When a free-standing (010) film of 7 cation layers cut from β (C2/m) Ga2O3 (indexed on a 12.2 × 3.0 × 5.8 Å cell, bare) is calculated with r²SCAN on r²SCAN+rVV10 geometries (remark: not checked against measurements; it may have no barrier to the lower form; only metastable), the surface formation energy (mean of both faces) is 1.71 J/m^2, the energy relative to the bulk β (C2/m) phase is 526.4 meV per cation and the magnitude of the vacuum-level step across the film is 0.20 eV.
When decomposition of surface-bound SiClF to SiF* and Cl* on Ru/Si-terminated CsCl-type RuSi (110) is calculated with harmonic transition-state theory on r²SCAN+rVV10//rev-vdW-DF2 (remark: the same calculation in rev-vdW-DF2 missed its lab check on barriers), the base-10 logarithm of the forward reaction rate constant in s⁻¹ at 200 °C is 5.7, the base-10 logarithm of the forward reaction rate constant in s⁻¹ at 300 °C is 6.9, the base-10 logarithm of the forward reaction rate constant in s⁻¹ at 400 °C is 7.7 and the base-10 logarithm of the per-site reverse rate constant in s⁻¹ at 300 °C and unit coverages is 10.9.
We ran r²SCAN-D4//ωB97X-D3(BJ) on F⁺ fragment ion production via e⁻ + WOF4(AsH3) → WOF3(AsH3) + F⁺ + 2e⁻ in the gas phase (remark: not checked against measurements) and found that its 0 K thermochemical limit for the reaction is 22.93 eV.
We ran r²SCAN+rVV10 on a freestanding (100)-oriented monoclinic ZrO2 (P21/c) thin film with a thickness of 8 cation layers (pristine surface) (remark: not checked against measurements; the k-mesh can miss a band edge) and found that its ionization energy averaged over both surfaces is 7.53 eV, its average electron affinity (EA) of the top and bottom surfaces is 3.59 eV and its computed band-gap energy (counting any surface states) is 3.94 eV.
We ran LAK on r²SCAN geometries on an O atom (bonded to 3 Ga; 2.65 Å from the defect) at an O vacancy holding one H (charge -1; as H on metal; the missing O was bonded to 3 Ga; nearest metals Ga at 1.9 Å, Ga at 1.9 Å, Ga at 2.3 Å, Zn at 3.2 Å and Ga at 3.3 Å) in gallium zinc oxide (amorphous, 2 Ga per 1 Zn) (remark: such values missed their lab check; a learned potential made the glass; metals trap two of the electrons, and in HSE06 such forms are almost never as stable as charge +1) and found that its C_Q(¹⁷O) is 5.72 MHz.
When an In atom (bonded to 6 O at 2.06 to 2.61 Å) in amorphous multicomponent oxide with In, Ga and Zn cations in a mole ratio of 2:2:1 (melt-quench model no. 6, without defects) is calculated with r²SCAN with semicore states (remark: such values missed their lab check, which had only other elements; a learned potential made the glass), the nuclear quadrupole interaction constant C_Q(¹¹⁵In) is 312 MHz.
We ran transition-state theory on optB88-vdW//r²SCAN+rVV10 on the reaction MoCl5 → MoCl4* + Cl* at a full inhibitor layer of 1,2,4-triazole (bound by triazole → C2H3N3*; 2.6 per nm²) on bare Mo(110) surface (supercell area 1.54 nm², p_gas = 10 Pa) (remark: not checked against measurements; an upper limit; with estimated vibrations) and found that its log10 of the reaction probability per surface collision at 400 °C is 0.0.
When H2/α-cristobalite SiO2(101), single-silanol density 4.9 nm⁻² (molecular adsorption, coverage 0.61 nm⁻²) is calculated with HSE06-D3//r²SCAN+rVV10 (remark: the same calculation in r2SCAN+rVV10 missed its lab check), the adsorption energy E_ads (negative = exothermic) is -0.08 eV.